{"formula": "monoclinic silicon pyrophosphate", "sg": "P2_1/c, monoclinic", "case": "Ga substitutional on Si (GaSi), 1 in 4", "xc": "BLYP", "remark": "doubtful: it includes the strain energy of another functional's geometry", "substitution energy E_sub [eV]": 3.8}
{"formula": "tetragonal InIr2Sc", "sg": "P4/mmm, tetragonal", "case": "Pd substitutional on Ir (PdIr), 1 in 16", "xc": "r2SCAN+SOC", "remark": "doubtful: it includes the strain energy of another functional's geometry", "substitution energy E_sub [eV]": -0.3}
{"formula": "AlB2-type titanium diboride", "case": "In substitutional on Ti (InTi), 1 in 8", "xc": "vdW-DF-cx", "remark": "doubtful: it includes the strain energy of another functional's geometry", "substitution energy E_sub [eV]": 6.8}
{"formula": "tetragonal SnIn2La", "sg": "P4/mmm, tetragonal", "case": "Ba substitutional on La (BaLa), 1 in 8", "xc": "r2SCAN", "substitution energy E_sub [eV]": 1.0}
{"formula": "hexagonal GaTe", "sg": "P63/mmc", "case": "Ge substituting for Te, 1 in 16", "xc": "r2SCAN", "remark": "doubtful: it includes the strain energy of another functional's geometry", "substitution energy E_sub [eV]": 1.9}
{"formula": "hexagonal Ta2Zr", "sg": "P6_3/mmc, hexagonal", "case": "W substitutional on Ta (WTa) (6-fold site), 1 in 24", "xc": "PBEsol", "substitution energy E_sub [eV]": -0.3}
{"formula": "Mo3Al2C", "sg": "P4132", "case": "Cu substituting for Mo, 1 in 12", "xc": "PBEsol", "substitution energy E_sub [eV]": 0.9}
{"formula": "rhombohedral Al4NiGdGe2", "sg": "R-3m, rhombohedral", "case": "Si substitutional on Ge (SiGe), 1 in 8", "xc": "SevenNet-l3i5 (machine-learned potential)", "substitution energy E_sub [eV]": 0.2}
{"formula": "tetragonal Hg2SeTe", "sg": "I-42d, tetragonal", "case": "Sb substitutional on Te (SbTe), 1 in 8", "xc": "WC", "remark": "doubtful: it includes the strain energy of another functional's geometry", "substitution energy E_sub [eV]": 1.0}
{"formula": "tetragonal Ni2TiMgSb2", "sg": "I-42d, tetragonal", "case": "Co substitutional on Ni (CoNi), 1 in 8", "xc": "PET-OMat-S (machine-learned potential)", "substitution energy E_sub [eV]": 0.2}
{"formula": "monoclinic Zn2SiO5", "sg": "Cm, monoclinic", "case": "Al substitutional on Zn (AlZn), 1 in 8", "xc": "MACE-MPA-0 (machine-learned potential)", "substitution energy E_sub [eV]": -3.9}
{"formula": "Ca4IrO6", "sg": "R-3c", "case": "Sb substituting for Ir, 1 in 4", "xc": "optB88-vdW", "remark": "doubtful: it includes the strain energy of another functional's geometry", "substitution energy E_sub [eV]": -0.7}
{"formula": "orthorhombic Mo3TiTe8", "sg": "Pmm2, orthorhombic", "case": "Sb substitutional on Te (SbTe) (site 3 of 4), 1 in 16", "xc": "HSE06", "remark": "doubtful: it includes the strain energy of another functional's geometry", "substitution energy E_sub [eV]": 1.2}
{"formula": "orthorhombic pentaniobium trisilicide", "sg": "Fmmm, orthorhombic", "case": "As substitutional on Si (AsSi) (9-fold site), 1 in 12", "xc": "LDA", "remark": "doubtful: it includes the strain energy of another functional's geometry", "substitution energy E_sub [eV]": 0.5}
{"formula": "monoclinic InAuTe2", "sg": "P2_1, monoclinic", "case": "Se substitutional on Te (SeTe) (4-fold site), 1 in 16", "xc": "HSE06", "remark": "doubtful: it includes the strain energy of another functional's geometry", "substitution energy E_sub [eV]": -0.2}
{"formula": "Ti2Pt2Se5Te3", "sg": "P3m1", "case": "Bi substituting for Te (site 2 of 3), 1 in 9", "xc": "rVV10", "substitution energy E_sub [eV]": 0.3}
{"formula": "GaRhSe3", "case": "Zn substitutional on Ga (ZnGa) in a sheet, 1 in 4", "xc": "LDA", "remark": "doubtful: it includes the strain energy of another functional's geometry", "substitution energy E_sub [eV]": 0.8}
{"formula": "rhombohedral indium(III) sulfide", "sg": "R-3c, rhombohedral", "case": "Y substitutional on In (YIn), 1 in 12", "xc": "r2SCAN+D3(BJ)-ATM", "substitution energy E_sub [eV]": -3.8}
{"formula": "tetragonal Cu4Nb5Si4", "sg": "I4/m, tetragonal", "case": "Ge substitutional on Si (GeSi), 1 in 12", "xc": "r2SCAN", "substitution energy E_sub [eV]": 0.5}
{"formula": "trigonal Au2V4CN", "sg": "P-3m1, trigonal", "case": "O substitutional on C (O_{C}), 1 in 4", "xc": "HSE06", "substitution energy E_sub [eV]": -1.5}
{"formula": "monoclinic MgBaSiS4", "sg": "P2_1/m, monoclinic", "case": "Rb substitutional on Ba (RbBa), 1 in 4", "xc": "PET-OMat-S (machine-learned potential)", "substitution energy E_sub [eV]": 2.4}
{"formula": "trigonal Ga3P2As", "sg": "P3m1, trigonal", "case": "In substitutional on Ga (InGa) (site 2 of 6), 1 in 24", "xc": "PBEsol", "substitution energy E_sub [eV]": 0.5}
{"formula": "orthorhombic SnCdGeO4", "sg": "Pmc2_1, orthorhombic", "case": "Bi substitutional on Ge (BiGe), 1 in 4", "xc": "PBEsol", "substitution energy E_sub [eV]": 0.3}
{"formula": "monoclinic YSc2CBi", "sg": "P2/m, monoclinic", "case": "Ge substitutional on Bi (GeBi), 1 in 6", "xc": "vdW-DF3-opt1", "remark": "doubtful: it includes the strain energy of another functional's geometry", "substitution energy E_sub [eV]": -0.2}
{"formula": "monoclinic SiSn", "sg": "Cm, monoclinic", "case": "Sb substitutional on Sn (SbSn) (site 5 of 5), 1 in 15", "xc": "PET-OMat-S (machine-learned potential)", "substitution energy E_sub [eV]": 0.4}
{"formula": "TiMo3S5Se3", "sg": "Cm", "case": "N substituting for Se (site 2 of 3), 1 in 6", "xc": "rVV10", "substitution energy E_sub [eV]": 1.2}
{"formula": "ε-cobalt monosilicide", "case": "Nb substitutional on Co (NbCo), 1 in 16", "xc": "SevenNet-l3i5 (machine-learned potential)", "substitution energy E_sub [eV]": 1.5}
{"formula": "chalcopyrite ZnSiAs2", "sg": "I-42d", "case": "Pb substituting for Zn, 1 in 10", "xc": "LDA", "remark": "doubtful: it includes the strain energy of another functional's geometry", "substitution energy E_sub [eV]": 2.2}
{"formula": "GeHfO3", "sg": "R3m", "case": "V substituting for Hf, 1 in 9", "xc": "r2SCAN", "remark": "doubtful: it includes the strain energy of another functional's geometry", "substitution energy E_sub [eV]": 4.1}
{"formula": "wadsleyite (Mg2SiO4)", "sg": "Imma", "case": "Na substituting for Mg (site 1 of 3), 1 in 8", "xc": "r2SCAN+D3(BJ)", "substitution energy E_sub [eV]": 4.8}
{"formula": "tetragonal Ti5Se4", "sg": "I4/m, tetragonal", "case": "Cd substitutional on Ti (CdTi) (7-fold site), 1 in 15", "xc": "PBEsol", "substitution energy E_sub [eV]": 2.6}
{"formula": "tetragonal In9LaCa2", "sg": "P4/mmm, tetragonal", "case": "Mg substitutional on Ca (MgCa), 1 in 4", "xc": "PBEsol", "substitution energy E_sub [eV]": 1.4}